Crystal; Case; Theory; Remark; Core-level C 1s binding-energy shift (relative to C bonded to 3 H and Ga in gaseous GaMe3) [eV]
OH-terminated α-quartz SiO₂(0001) with 9.7 OH nm⁻² as geminal silanols; "C atom (bonded to 3 H and Ga; one of 3 alike) of intact adsorbed GaMe3, coverage 0.70 per nm²"; HSE06 ΔSCF on r2SCAN+rVV10 geometries; not checked against measurements; -0.87